With MS0, we obtain for TaCuIr2 (space group Fm-3m) a formation energy of -0.37 eV per atom. Calculations on PbSnIn7 (space group P312) with PET-OMAD-S (machine-learned potential) yield a shear modulus (Hill average) of 4.95 GPa, a Young's modulus (Hill average) of 14.30 GPa, a highest zone-centre vibration of the computed cell of 95.56 cm⁻¹, an energy of mixing from In7Sn2 and In7Pb2 in the P-31m structure of 1.070 meV/atom, a Poisson's ratio (Hill average) of 0.445 and a longitudinal speed of sound in a polycrystal of 2.504 km/s. Calculations on L11 CuPt (space group R-3m) with HSE06 hybrid DFT yield a theoretical band gap of 0.00 eV. With optB88-vdW, we obtain for CaLi4P2 (space group R-3m) a formation energy of -0.95 eV per atom. Calculations on zinc-blende germanium carbide (space group F-43m) with HSE12+SOC (remark: doubtful: it includes the strain energy of another functional's geometry) yield an energy of mixing from Ge and C in the Fd-3m structure of 351.6 meV/atom. With PBEsol0, we obtain for GaSc3N4 (space group Pmmm) ((010) plane strained biaxially by +2.4%, remaining dimensions unchanged) a theoretical band gap of 2.20 eV. With GGA-PBEsol, we obtain for NaSrAs (space group F-43m) a shear modulus (Hill average) of 17.59 GPa, a Young's modulus (Hill average) of 44.46 GPa, an elastic constant C11 of 61.19 GPa, an elastic constant C12 of 16.46 GPa and an elastic constant C44 of 14.97 GPa. Calculations on rhombohedral Sb (space group R-3m) (+2.25% shear strain between [1-100] and [0001]) with HSE06 hybrid DFT yield a lowest optical phonon at the zone centre (negative if imaginary) of 126.9 cm⁻¹. Calculations on InSbCl6 (space group P312) with r2SCAN+D3(BJ) yield a mean electron effective mass of 0.81 electron masses. With HISS, we obtain for Cu3Au-type Ir3Ta (under an applied pressure of 8 GPa) a density of states within about 0.2 eV of the Fermi level of 0.185 states/eV per atom and a mean Fermi velocity of 8.991 10⁵ m/s. Calculations on GaNaCs2H6 (space group Fm-3m) (in the unit cell of Cs2NaInH6) with DFT-LDA (remark: doubtful) yield a static dielectric constant of 12.8. Calculations on Bi2RbNaO4 (space group C2) with GGA-PBEsol (remark: without LO-TO splitting) yield a highest zone-center phonon frequency of 533 cm⁻¹. With GGA-PBEsol, we obtain for AuNb4 (space group I4/m) a bulk modulus of 187 GPa. Calculations on AuSr2 (space group Pnnm) ((010) plane strained biaxially by +2.4%, remaining dimensions unchanged) with r2SCAN meta-GGA yield a mean distance to the nearest neighbour of 3.162 Å, a shortest distance from Sr to its first shell of neighbours of 3.162 Å and a longest distance from Sr to its first shell of neighbours of 3.178 Å. Calculations on GaScAg2Se4 (space group I-4) with r2SCAN meta-GGA yield a lowest optical phonon at the zone centre (negative if imaginary) of 24.79 cm⁻¹. With SCAN+rVV10, we obtain for YLa3O (space group Pm-3m) (under an applied pressure of 0.5 GPa) a theoretical band gap of 0.00 eV.